formula & symmetry & case & theory & remark & formation energy E$_{f}$ [eV] \\
\hline
Zr$_{4}$AuIn$_{3}$ & P4/mmm & neutral indium vacancy (V$_{\mathrm{In}}$) (site 1 of 2), 32 atoms per supercell, pure elements as reference & PET-OMAD-S (machine-learned potential) & - & 2.5 \\
IrCu$_{2}$Al$_{3}$ & P4/mmm & neutral aluminum on the copper site (Al$_{\mathrm{Cu}}$), 24 atoms per supercell, pure elements as reference & BLYP & doubtful: it includes the strain energy of another functional's geometry & 1.4 \\
Y$_{3}$Ru$_{2}$Ni & P4/mmm & neutral yttrium vacancy (V$_{\mathrm{Y}}$) (14-fold site), 24 atoms per supercell, pure elements as reference & PBEsol & doubtful: a label or description may not fit the structure that was computed & 5.3 \\
InGa2B2Sb5 & Cm & neutral Ga vacancy (site 2 of 2), 30-atom cell, from the pure elements & PET-MAD-S 1.6 (machine-learned potential) & - & 1.8 \\
In$_{3}$Ga$_{3}$P$_{2}$As$_{4}$ & P1 & neutral indium on the arsenic site (In$_{\mathrm{As}}$) (site 1 of 4), 24 atoms per supercell, pure elements as reference & PBEsol & doubtful & 1.7 \\
Ag2CuAl4 & Imm2 & neutral Al vacancy (next to 5 Ag, 3 Al and 4 Cu), 35-atom cell, from the pure elements & MACE-MPA-0 (machine-learned potential) & - & 0.6 \\
LaYAuSi3 & Fmmm & neutral Y vacancy, 24-atom cell, from the pure elements & PBEsol & - & 4.0 \\
Rb$_{2}$PdF$_{3}$Cl & Amm2 & neutral chlorine vacancy (V$_{\mathrm{Cl}}$), 28 atoms per supercell, pure elements as reference & HSE06 & doubtful: it includes the strain energy of another functional's geometry & 2.2 \\
ScTiIr & P31m & neutral iridium vacancy (V$_{\mathrm{Ir}}$) (9-fold site), 27 atoms per supercell, pure elements as reference & PBEsol & - & 4.2 \\
ordered In$_{0.875}$Ga$_{0.125}$P$_{0.75}$Sb$_{0.25}$ & Cm & neutral indium vacancy (V$_{\mathrm{In}}$) (site 2 of 5), 32 atoms per supercell, pure elements as reference & r²SCAN+SOC & doubtful: it includes the strain energy of another functional's geometry & 3.2 \\
ordered Sc$_{0.625}$Al$_{0.375}$N & P4mm & neutral scandium vacancy (V$_{\mathrm{Sc}}$) (site 1 of 4), 32 atoms per supercell, pure elements as reference & optB88-vdW & doubtful: it includes the strain energy of another functional's geometry & 9.0 \\
Ge5Si2C9 & Pm & neutral Ge interstitial, 32-atom cell, from the pure elements & r2SCAN & doubtful: it includes the strain energy of another functional's geometry & 3.2 \\
HfSeH$_{2}$ & R-3m & neutral hydrogen vacancy (V$_{\mathrm{H}}$) (10-fold site), 32 atoms per supercell, pure elements as reference & LDA & doubtful: it includes the strain energy of another functional's geometry & 0.8 \\
Ti2AlN & R3m & neutral Al interstitial, 28-atom cell, from the pure elements & MS-B86bl & doubtful: it includes the strain energy of another functional's geometry & 2.2 \\
monoclinic K2RuF2Cl4 & No. 12 & neutral vacant Ru site (Va_Ru), 36-atom cell, from the pure elements & PBEsol & - & 6.4 \\
Hf$_{6}$IrSb$_{2}$ & P31m & neutral iridium on the hafnium site (Ir$_{\mathrm{Hf}}$) (14-fold site), 27 atoms per supercell, pure elements as reference & HSE06 & doubtful: it includes the strain energy of another functional's geometry & 1.1 \\
AuAgIn$_{4}$ & P4/mmm & neutral gold on the indium site (Au$_{\mathrm{In}}$), 24 atoms per supercell, pure elements as reference & PBEsol & doubtful & 0.4 \\
In$_{6}$P$_{2}$As$_{3}$Sb & P3m1 & neutral indium vacancy (V$_{\mathrm{In}}$) (site 4 of 6), 36 atoms per supercell, pure elements as reference & r2SCAN & - & 0.2 \\
Al5PSb4 & I-4 & neutral Sb vacancy, 40-atom cell, from the pure elements & vdW-DF-cx & doubtful: it includes the strain energy of another functional's geometry & 3.1 \\
Ca$_{6}$RhPt & Amm2 & neutral calcium vacancy (V$_{\mathrm{Ca}}$) (site 2 of 4), 24 atoms per supercell, pure elements as reference & r²SCAN+SOC & doubtful: it includes the strain energy of another functional's geometry & 1.9 \\
CaSn$_{4}$Se$_{5}$ & Immm & neutral tin vacancy (V$_{\mathrm{Sn}}$) (site 2 of 2), 30 atoms per supercell, pure elements as reference & PBEsol & - & 1.0 \\
Ga$_{5}$N$_{2}$P$_{2}$Sb & Cm & neutral gallium on the nitrogen site (Ga$_{\mathrm{N}}$) (1-fold site), 30 atoms per supercell, pure elements as reference & PET-MAD-S 1.6 (machine-learned potential) & doubtful: a label or description may not fit the structure that was computed & 0.6 \\
Fe$_{2}$TlS$_{2}$ & I4/mmm & neutral sulfur on the thallium site (S$_{\mathrm{Tl}}$), 25 atoms per supercell, pure elements as reference & LDA & doubtful: it includes the strain energy of another functional's geometry & 0.3 \\
SrAu$_{2}$ZnSn & I-4m2 & neutral zinc vacancy (V$_{\mathrm{Zn}}$), 25 atoms per supercell, pure elements as reference & HSE06 & doubtful: it includes the strain energy of another functional's geometry & 0.7 \\